Computed values

Within LDA, GaAl6N7 (R3m) is found to have a hole mass (harmonic mean over directions) of 0.762 m_e.
Within PBEsol, Ga4AlN5 (I-4m2) (+0.75% isotropic strain within the (100) plane) is found to have a hole mass (harmonic mean over directions) of 0.421 m_e, an energy relative to the unstrained cell of 1.540 meV/atom and a mean in-plane stress, positive in tension of 2.970 GPa.
Within AM05, paraelectric LiTaO3 is found to have a hole mass (harmonic mean over directions) of 1.691 m_e.
BiSc2GaN4 (C2/m) was studied in PBE, where its hole mass (harmonic mean over directions) equals 0.499 m_e.
Na2PdC2 (P-3m1) (+1.2% biaxial strain in the (0001) plane) was studied in PBEsol (remark: doubtful), where its hole mass (harmonic mean over directions) equals 0.731 m_e.
Within PBE, HfZrTi2O8 (C222) (under uniaxial strain of -0.8% in the [001] direction) (remark: doubtful) is found to have a hole mass (harmonic mean over directions) of 2.660 m_e.
Within MS2, H12CuSnN2O6 (P-1) (+3% biaxial strain in the (100) plane, other dimensions held) (remark: doubtful) is found to have a hole mass (harmonic mean over directions) of 3.317 m_e.
Li2TaNbS6 (R3) was studied in optB86b-vdW, where its hole mass (harmonic mean over directions) equals 0.744 m_e.
Within r²SCAN, a sheet of SnO (+1.2% uniaxial strain along a shortest lattice vector) (remark: doubtful) is found to have a hole mass (harmonic mean over directions) of 4.667 m_e.
GaAl5N6 (Pm) was studied in r²SCAN (remark: doubtful), where its hole mass (harmonic mean over directions) equals 0.660 m_e.
Within WC, InGaAl4P6 (C222) is found to have a hole mass (harmonic mean over directions) of 0.296 m_e.
Within PBE+D3(BJ), Bi2Sc2Se3Te3 (Cm) (remark: doubtful) is found to have a hole mass (harmonic mean over directions) of 0.227 m_e.
Within PBEsol, CdPtH6 (R-3) (at 3 GPa) (remark: doubtful) is found to have a hole mass (harmonic mean over directions) of 0.491 m_e.
Ge3SSeTe (Cm) (sheared by +4.5% between the [010] and [001] axes) was studied in PBE (remark: doubtful), where its hole mass (harmonic mean over directions) equals 0.161 m_e.
Within r²SCAN, BaCaHfZrO6 (I-4) (+0.5% isotropic strain within the (100) plane) (remark: doubtful) is found to have a hole mass (harmonic mean over directions) of 1.370 m_e.
Within PBE, Ga2Al2SnO8 (C2/m) (under uniaxial strain of +3% in the [001] direction) (remark: doubtful) is found to have a hole mass (harmonic mean over directions) of 2.786 m_e.
Within r²SCAN, B-Ta2O5 (+0.75% isotropic strain within the (010) plane) is found to have a hole mass (harmonic mean over directions) of 3.170 m_e, an energy relative to the unstrained cell of 1.036 meV/atom and a mean in-plane stress, positive in tension of 2.089 GPa.
Within PBE, WMo3S8 (P-6m2) (-1% isotropic strain within the (0001) plane) is found to have a hole mass (harmonic mean over directions) of 0.738 m_e.
Within PBEsol, La4Y2O9 (C2/m) (under an applied pressure of 15 GPa) (remark: doubtful) is found to have a hole mass (harmonic mean over directions) of 1.502 m_e.
Ga2B2N3As (Pmm2) was studied in LDA, where its hole mass (harmonic mean over directions) equals 1.066 m_e.
Within LDA, Sc2InAl3Cd3O12 (Cm) (remark: doubtful) is found to have a hole mass (harmonic mean over directions) of 3.344 m_e.
Within r²SCAN, LuLaTa2O8 (P2) is found to have a hole mass (harmonic mean over directions) of 3.073 m_e.
PbMg2SSe2 (P-3m1) was studied in LDA, where its hole mass (harmonic mean over directions) equals 0.330 m_e.
Ge2Sc2Se5 (P-3m1) was studied in LDA, where its hole mass (harmonic mean over directions) equals 0.653 m_e.
Within PBEsol, K3Na3Cu6As4 (Cm) (-0.75% isotropic strain within the (001) plane) is found to have a hole mass (harmonic mean over directions) of 0.490 m_e, an energy relative to the unstrained cell of 0.343 meV/atom and a mean in-plane stress, positive in tension of -0.268 GPa.
InGa2N3 (Cm) (under uniaxial strain of -3% in the [010] direction) was studied in PW91 (remark: doubtful), where its hole mass (harmonic mean over directions) equals 0.176 m_e.
Ga3SbN4 (Cm) (in the Ga3AlN4 lattice) was studied in PBEsol, where its hole mass (harmonic mean over directions) equals 0.932 m_e.
Within PBE, K4CuAgP2 (C2/m) (+0.5% isotropic strain within the (100) plane) is found to have a hole mass (harmonic mean over directions) of 1.922 m_e.
H2S (P42nm) was studied in rev-vdW-DF2 (remark: doubtful), where its hole mass (harmonic mean over directions) equals 1.212 m_e.
rhombohedral KNbO3 (R3m) (+0.8% isotropic strain within the (0001) plane) was studied in PBE (remark: doubtful), where its hole mass (harmonic mean over directions) equals 1.747 m_e.
Cs4WSO6 (P3) was studied in LDA (remark: doubtful), where its hole mass (harmonic mean over directions) equals 1.277 m_e.
Within LDA, NaLaSn2O6 (Pmm2) (remark: doubtful) is found to have a hole mass (harmonic mean over directions) of 2.198 m_e.